{"compound": "tetragonal Au4Cr", "space_group": "I4/m", "method": "DFT (PBEsol)", "cell volume per atom [Å³ per atom]": 16.4}
{"compound": "tetragonal NiRh2Ti", "space_group": "P4/mmm", "system": "neutral Ni-on-Ti antisite defect (Ni_Ti), 32-atom cell", "method": "r2SCAN meta-GGA", "average outward breathing displacement of the defect's nearest neighbours [Å]": -0.031, "largest displacement of a host atom [Å]": 0.033}
{"compound": "orthorhombic AlAs2HfZr5", "space_group": "Amm2", "method": "PET-OMat-S (machine-learned potential)", "Voigt–Reuss–Hill shear modulus [GPa]": 51.34, "Young's modulus (Voigt–Reuss–Hill average) [GPa]": 134.1, "maximum zone-centre vibrational frequency of the computational cell [cm⁻¹]": 416.4, "ΔH_mix relative to Zr6AlAs2 (P-62m) and Hf6AlAs2 (P-62m) [meV per atom]": 15.31, "Hill-averaged Poisson ratio": 0.306, "v_L (polycrystal) [km/s]": 4.995}
{"compound": "Cd7Se6Te", "space_group": "R3m", "system": "Ag substituting for Cd (site 5 of 7), 1 in 21", "method": "r2SCAN meta-GGA", "substitution energy E_sub [eV]": 1.95}
{"compound": "PdSn", "space_group": "Pnma", "system": "(110) surface, 5.0 Å film", "method": "DFT (PBEsol)", "remark": "doubtful", "D(E) averaged from about 0.2 eV below to about 0.2 eV above E_F [states/eV per atom]": 0.333}
{"compound": "(110) orthorhombic Ge3HfPd3Sc2 surface", "space_group": "Amm2", "system": "7.3 Å film", "method": "optPBE-vdW", "remark": "doubtful: it includes the strain energy of another functional's geometry", "surface energy per unit area [J/m^2]": 1.77}
{"compound": "(100) orthorhombic SeSr3Te2 surface", "space_group": "Immm", "system": "9.1 Å film", "method": "HSE06 hybrid DFT", "calculated VBM–CBM gap [eV]": 2.60}
{"compound": "monoclinic CdSb5Si2Ti4", "space_group": "Cm", "system": "far pair", "method": "r2SCAN meta-GGA", "minimum distance between the two cadmium atoms [Å]": 5.320}
{"compound": "Hf2ZnC", "space_group": "R-3m", "system": "(11-20) surface, 8.1 Å film", "method": "DFT-LDA", "D(E) averaged from about 0.2 eV below to about 0.2 eV above E_F [states/eV per atom]": 0.683}
{"compound": "tetragonal CHf4N4Ti", "space_group": "I4/m", "system": "neutral vacancy on the N sublattice (V_N), 30-atom cell, from the pure elements", "method": "r2SCAN meta-GGA", "remark": "doubtful", "E_f [eV]": 3.58}
{"compound": "half-Heusler GePdTi", "system": "neutral Ti-on-Ge antisite defect (Ti_Ge), 24-atom cell, from the pure elements", "method": "DFT-LDA", "E_f [eV]": 3.14}
{"compound": "Ta5Rh4Pd", "space_group": "P4/mmm", "system": "(101) surface, 8.4 Å film", "method": "MACE-MPA-0 (machine-learned potential)", "surface energy per unit area [J/m^2]": 2.42}
{"compound": "Pd4Ag3", "space_group": "I4/mmm", "system": "(101) surface, 8.3 Å film", "method": "SG4", "D(E) averaged from about 0.2 eV below to about 0.2 eV above E_F [states/eV per atom]": 0.960}
{"compound": "Mg3PdCu", "space_group": "Cmcm", "system": "neutral Mg vacancy (site 3 of 3), 30-atom cell, from the pure elements", "method": "OFR2", "remark": "doubtful: it includes the strain energy of another functional's geometry", "E_f [eV]": 1.61}
{"compound": "rhombohedral PtS8Sn3", "space_group": "R-3m", "system": "neutral Sn-on-S antisite defect (Sn_S) (next to 1 Pt and 2 Sn), 24-atom cell", "method": "r²SCAN+D3(BJ)", "calculated HOMO-LUMO energy gap ΔE_HL [eV]": 0.128}
{"compound": "TiGa2", "space_group": "I41/amd", "system": "(001) surface, 18.1 Å film", "method": "OFR2", "D(E) averaged from about 0.2 eV below to about 0.2 eV above E_F [states/eV per atom]": 0.398}
{"compound": "(10-11) rhombohedral Au6Cu7 surface", "space_group": "R-3m", "system": "8.4 Å film", "method": "DFT-LDA", "D(E) averaged from about 0.2 eV below to about 0.2 eV above E_F [states/eV per atom]": 0.308}
{"compound": "Mg2GeSiN4", "space_group": "Pmn21", "method": "BEEF-vdW", "calculated maximum gap around the Fermi energy [eV]": 2.440, "calculated HOMO-LUMO energy gap ΔE_HL [eV]": 2.440}
{"compound": "Y3NiIn5", "system": "(10-10) film, about 13 Å thick (on the ordered crystal's own axes)", "method": "DFT (PBEsol)", "D(E) averaged from about 0.2 eV below to about 0.2 eV above E_F [states/eV per atom]": 0.551}
{"compound": "rhombohedral NiPd5", "space_group": "R32", "system": "Co substituting for Pd (Co_Pd) (next to 3 Ni and 9 Pd), 1 in 20", "method": "HSE06 hybrid DFT", "D(E) averaged from about 0.4 eV below to about 0.4 eV above E_F [states/eV per atom]": 0.600, "degree of spin polarisation around E_F [%]": -53.91, "total magnetic moment per cell [μB]": 12.14, "largest local spin magnetic moment μ_spin [μB]": 2.401}
{"compound": "MgLaPd4In2", "space_group": "R-3m", "system": "(11-20) surface, 4.5 Å film", "method": "PET-OMAD-S (machine-learned potential)", "surface energy per unit area [J/m^2]": 0.99}
{"compound": "(110) cubic AgBiMg surface", "space_group": "F-43m", "system": "16.4 Å film", "method": "r2SCAN meta-GGA", "D(E) averaged from about 0.2 eV below to about 0.2 eV above E_F [states/eV per atom]": 0.158}
{"compound": "(11-20) rhombohedral Al2CoTi surface", "space_group": "R-3m", "system": "8.3 Å film", "method": "r²SCAN+rVV10", "magnetization M [μ_B/atom]": 0.52}
{"compound": "orthorhombic CrIr5Ti6", "space_group": "Cmmm", "method": "DFT (PBEsol)", "calculated VBM–CBM gap [eV]": 0.00}
{"compound": "MoPt4", "space_group": "I4/mmm", "system": "Ag substituting for Pt (next to 12 Pt), 5% Ag", "method": "HISS", "D(E) averaged from about 0.4 eV below to about 0.4 eV above E_F [states/eV per atom]": 0.609}
{"compound": "Mn2Ni3Si", "space_group": "P63/mmc", "system": "Zn substituting for Si, 1 in 6", "method": "r2SCAN meta-GGA", "lattice parameter a [Å]": 4.783, "lattice parameter c [Å]": 7.321, "⟨d_NN⟩ (dopant site, 6-fold coordination) [Å]": 2.379, "ΔV/V (per-atom volumes) [%]": 0.718}
{"compound": "trigonal ordered Mg0.25Zn0.75S0.5Te0.5", "space_group": "P3m1", "method": "HISS", "calculated maximum gap around the Fermi energy [eV]": 1.377, "calculated HOMO-LUMO energy gap ΔE_HL [eV]": 1.377}
{"compound": "trigonal NbS7TeW3", "space_group": "P3m1", "system": "P substituting for S (P_S) (site 4 of 7), 1 in 21", "method": "GFN1-xTB (tight binding)", "D(E) averaged from about 0.4 eV below to about 0.4 eV above E_F [states/eV per atom]": 0.434}
{"compound": "tetragonal Ga4Ir3Pt", "space_group": "P4/mmm", "system": "Zn substituting for Ga (Zn_Ga) (14-fold site), 1 in 16", "method": "r2SCAN meta-GGA", "substitution energy E_sub [eV]": 0.12}
{"compound": "Ga2HgSe2", "system": "(010) film, about 9 Å thick ({11-20} on the underlying hexagonal axes), with Te for the outermost Se", "method": "TASK", "calculated E_g (direct) [eV]": 1.577}
{"compound": "cubic GaPdY2", "space_group": "Fm-3m", "method": "DFT-LDA", "elastic constant C44 [GPa]": 36.81, "Hill-averaged Poisson ratio": 0.378, "v_L (polycrystal) [km/s]": 4.225, "v_t (polycrystal) [km/s]": 1.872, "elastic-constant Debye temperature T_D [K]": 228.4}
{"compound": "(100) tetragonal AlZnZr2 surface", "space_group": "I4/mmm", "system": "8.6 Å film", "method": "DFT-LDA", "D(E) averaged from about 0.2 eV below to about 0.2 eV above E_F [states/eV per atom]": 0.940}